Simulation summary

Q: What does ωB97M-V/SMD//B3LYP-D4 give for aqueous-phase HF₂⁻ attack cleaving the B–O linkage of a BF₂-OSi(OH)₃ cluster representing borosilicate glass (extra explicit waters: 3, etchant: 1 M, mechanism: associative) (remark: this method missed its lab check; no saddle was found, so a constrained structure stands in for it)?
A: The electronic energy of the first transition state relative to the separated reactants (B-F forms and H transfer) is -55.4 kJ/mol and the electronic energy of the second transition state relative to the separated reactants (B-O breaks and 2 H transfers) is -20.2 kJ/mol.

Q: What does ωB97M-V/SMD//B3LYP-D4 give for the aqueous-phase oxidation of Ga(OH)₂(H₂O)-PH₂ (a cluster representing GaP) at the Ga-P bond by the HO₂⁻ ion (stepwise oxidation mechanism, 3 additional explicit waters, etchant concentration 1 mol/L) (remark: this method missed its lab check; probably too high, as this functional overestimates saddles with a long O-O bond; includes the metal's uptake of water; the metal may hold too few waters)?
A: The electronic energy of the first transition state relative to the separated reactants (P-O forms and O-O breaks) is 0.7 kJ/mol.

Q: What does ωB97M-V/SMD//B3LYP-D4 give for the oxidation of the Ge–Sn bond in the GeSn cluster model GeF₃-SnH₃ by H₂O₂ in aqueous solution (stepwise oxidation mechanism, 3 additional explicit waters, etchant concentration 1 mol/L) (remark: this method missed its lab check; the vibrations don't confirm a saddle)?
A: The electronic energy of the first transition state relative to the separated reactants (Sn-O forms) is -16.6 kJ/mol.

Task: estimate the ωB97M-V/SMD//B3LYP-D4 result for Hf silicate Hf-O bond cleavage by H₃PO₄ (HfF₃-OSi(OH)₃ cluster, water as solvent) (3 additional explicit waters, etchant concentration 1 mol/L, via initial coordination of the entering group to the metal) (remark: this method missed its lab check; no saddle was found, so a constrained structure stands in for it; includes the metal's uptake of water; the metal may hold too few waters; forms with a further bridge, which can be much lower, were left out).
Answer: electronic energy of the first transition state relative to the separated reactants (Hf-O forms) -109.4 kJ/mol and electronic energy of the fourth transition state relative to the separated reactants (Hf-O breaks) -114.2 kJ/mol

Q: What does ωB97M-V/SMD//B3LYP-D4 give for the aqueous cleavage of the Si-O bond of SiF3-OSi(CH3)3 (a cluster model of a silylated oxide or low-k film) by F⁻ (extra explicit waters: 3, etchant: 1 M, mechanism: associative) (remark: this method missed its lab check; no saddle was found, so a constrained structure stands in for it)?
A: The electronic energy of the first transition state relative to the separated reactants (Si-F forms) is -27.9 kJ/mol.

Task: estimate the ωB97M-V/SMD//B3LYP-D4 result for aqueous-phase scission of the silicon–germanium bond in SiH₂F-GeH₃ (a molecular model for SiGe) by the OH⁻ ion (extra explicit waters: 3, etchant: 1 M, mechanism: associative) (remark: this method missed its lab check; no saddle was found, so a constrained structure stands in for it).
Answer: electronic energy of the first transition state relative to the separated reactants (Si-O forms and H transfer) -23.7 kJ/mol

Task: estimate the ωB97M-V/SMD//B3LYP-D4 result for the aqueous cleavage of the Si-N bond of SiF3-NHSi(OH)3 (a cluster model of silicon nitride) by HF2⁻ (3 further explicit waters, etchant at 1 mol/L, associative path) (remark: this method missed its lab check; the vibrations don't confirm a saddle).
Answer: electronic energy of the first transition state relative to the separated reactants (Si-F forms and H transfer) -47.1 kJ/mol

Q: What does ωB97M-V/SMD//B3LYP-D4 give for the cleavage of the Zr–O bond by H₂O₂ (O–O bond retained) in water for the Zr(OH)₂F-OZr(OH)₃ cluster model of ZrO₂ (3 additional explicit waters, etchant concentration 1 mol/L, via initial coordination of the entering group to the metal) (remark: this method missed its lab check; no saddle was found, so a constrained structure stands in for it; includes the metal's uptake of water; the metal may hold too few waters; forms with a further bridge, which can be much lower, were left out)?
A: The electronic energy of the first transition state relative to the separated reactants (Zr-O forms) is -97.6 kJ/mol.

Task: estimate the ωB97M-V/SMD//B3LYP-D4 result for the aqueous cleavage of the Ge-Si bond of GeHF2-SiH3 (a cluster model of SiGe) by OH⁻ (3 further explicit waters, etchant at 1 mol/L, associative path) (remark: this method missed its lab check; no saddle was found, so a constrained structure stands in for it).
Answer: electronic energy of the first transition state relative to the separated reactants (Ge-O forms) -26.2 kJ/mol and electronic energy of the second transition state relative to the separated reactants (Ge-Si breaks) 21.8 kJ/mol

Q: What does ωB97M-V/SMD//B3LYP-D4 give for the aqueous cleavage of the Si-O bond of Si(NHSiH3)(OSiH3)(OH)-OSiH3 (a cluster model of silicon oxynitride) by H3PO4 (3 further explicit waters, etchant at 1 mol/L, associative path) (remark: this method missed its lab check; no saddle was found, so a constrained structure stands in for it)?
A: The electronic energy of the first transition state relative to the separated reactants (Si-O forms) is -17.4 kJ/mol.

Q: What does ωB97M-V/SMD//B3LYP-D4 give for the aqueous cleavage of the Si-Cl bond of Si(SiH3)3-Cl (a cluster model of silicon after a halogen's etch) by HO2⁻ (keeping its O-O bond) (3 further explicit waters, etchant at 1 mol/L, associative path) (remark: this method missed its lab check; no saddle was found, so a constrained structure stands in for it)?
A: The electronic energy of the first transition state relative to the separated reactants (Si-O forms) is -30.4 kJ/mol.

Q: What does ωB97M-V/SMD//B3LYP-D4 give for aqueous Ga-P scission with HCl as the etching species (Ga(OH)₂(H₂O)-PH₂ cluster for GaP) (3 extra explicit H2O, [preassociated etchant] = 1 M, via initial coordination of the entering group to the metal) (remark: this method missed its lab check; the vibrations don't confirm a saddle; includes the metal's uptake of water; the metal may hold too few waters)?
A: The electronic energy of the first transition state relative to the separated reactants (Ga-Cl forms) is -79.0 kJ/mol.

Q: What does ωB97M-V/SMD//B3LYP-D4 give for the aqueous cleavage of the Si-Si bond of SiHF-Si on an edge of a ten-atom cage cut from silicon and capped with H, as on a (100) face (a cluster model of silicon) by F⁻ (3 further explicit waters, etchant at 1 mol/L, associative path) (remark: this method missed its lab check; no saddle was found, so a constrained structure stands in for it)?
A: The electronic energy of the first transition state relative to the separated reactants (Si-F forms) is -30.5 kJ/mol and the electronic energy of the second transition state relative to the separated reactants (Si-Si breaks) is -30.6 kJ/mol.

Q: What does ωB97M-V/SMD//B3LYP-D4 give for Si-O scission by F⁻ (aqueous, HSQ cluster model SiH₃-OSiH₃) (extra explicit waters: 3, etchant: 1 M, mechanism: associative) (remark: this method missed its lab check; no saddle was found, so a constrained structure stands in for it)?
A: The electronic energy of the first transition state relative to the separated reactants (Si-F forms) is -0.5 kJ/mol and the electronic energy of the second transition state relative to the separated reactants (Si-O breaks) is 6.2 kJ/mol.

Q: What does ωB97M-V/SMD//B3LYP-D4 give for Si–Si bond oxidation by HO₂⁻ in water at a Si(OH)F-Si edge site of the H-capped Si10 cage cluster modeling Si(100) (stepwise oxidation mechanism, 3 additional explicit waters, etchant concentration 1 mol/L) (remark: this method missed its lab check; no saddle was found, so a constrained structure stands in for it)?
A: The electronic energy of the first transition state relative to the separated reactants (Si-O forms) is -48.0 kJ/mol.

Task: estimate the ωB97M-V/SMD//B3LYP-D4 result for the acid hydrolysis of the Si–F bond in SiH(SiH₃)₂–F (a cluster model of halogen-etched silicon) by H₃O⁺ in aqueous solution (extra explicit waters: 3, etchant: 1 M, mechanism: associative) (remark: this method missed its lab check; no saddle was found, so a constrained structure stands in for it; probably too high, as the hydronium must stay beside the bond).
Answer: electronic energy of the first transition state relative to the separated reactants (Si-O forms) 13.7 kJ/mol